Task: estimate the r²SCAN result for the lanthanum palladium copper germanide La2PdCuGe4 (Amm2, No. 38).
Answer: E_f -0.79 eV/atom

Task: estimate the r²SCAN result for vanadyl arsenate (Pna2_1, No. 33).
Answer: E_f -1.80 eV/atom

Task: estimate the r²SCAN result for the hafnium palladium phosphide HfPd7P2 (I4/mmm, No. 139).
Answer: E_f -0.66 eV/atom

Task: estimate the r²SCAN result for the thorium protactinium oxide ThPa2O6 (P-3m1, No. 164).
Answer: E_f -3.94 eV/atom

Task: estimate the r²SCAN result for Hf2CuC (Cmcm).
Answer: E_f -0.60 eV/atom

Task: estimate the r²SCAN result for Ba5AgGa2 intermetallic (I4/mcm, No. 140).
Answer: E_f -0.29 eV/atom

Q: What does r2SCAN+U give for the lithium nickel cobalt fluoride LiNiCoF6 (P4_2nm, No. 102)?
A: The E_f is -2.45 eV/atom.

Q: What does r2SCAN+U give for Ti2Mn6Ca7SrO23 (P1, No. 1)?
A: The E_f is -2.77 eV/atom.

Task: estimate the r2SCAN+U result for the radium manganese uranium oxide Ra2MnUO6 (Fm-3m, No. 225).
Answer: E_f -3.06 eV/atom

Task: estimate the r²SCAN result for Ca2Ni6SiB (R-3m).
Answer: E_f -0.34 eV/atom

Task: estimate the r2SCAN+rVV10 result for the cesium europium silver telluride CsEuAg2Te4 (P4mm, No. 99).
Answer: E_f -0.85 eV/atom

Q: What does r2SCAN+rVV10 give for C14H14CdCl2N2O4 (P-1, No. 2)?
A: The E_f is -0.41 eV/atom.

Q: What does r²SCAN give for the nickel phosphide Ni5P (C2/m, No. 12)?
A: The E_f is -0.23 eV/atom.

Task: estimate the r2SCAN+rVV10 result for the titanium iridium sulfide Ti3IrS8 (R-3m, No. 166).
Answer: E_f -1.18 eV/atom

Q: What does r²SCAN give for VSnSb (Fmmm)?
A: The E_f is -0.12 eV/atom.

Task: estimate the r²SCAN result for LiAgZn2F6 (C2/c).
Answer: E_f -2.33 eV/atom

Task: estimate the r2SCAN+rVV10 result for Rb2K2CdSb2 (R-3m).
Answer: E_f -0.52 eV/atom

Task: estimate the r²SCAN result for Y2PdZn2 (C2/m).
Answer: E_f -0.58 eV/atom

Q: What does r²SCAN give for NaDy(SO4)2·H2O (P3_121, No. 152)?
A: The E_f is -2.02 eV/atom.

Task: estimate the r²SCAN result for LaYAl6 intermetallic (R3m, No. 160).
Answer: E_f -0.43 eV/atom

Q: What does r²SCAN give for alpha-copper(II) orthoarsenate (P2_1/c, No. 14)?
A: The E_f is -1.06 eV/atom.
Measurements on Cu3(AsO4)2 (P21/c) find a formation enthalpy of -1522.6 kJ/mol (298 K).

Task: estimate the r²SCAN result for MgZrNiRh (F-43m).
Answer: E_f -0.54 eV/atom

Q: What does r²SCAN give for LaZrPd4Al2 intermetallic (P-6m2, No. 187)?
A: The E_f is -0.85 eV/atom.

Q: What does r2SCAN+rVV10 give for LiSbPo2 (C2/c, No. 15)?
A: The E_f is -0.34 eV/atom.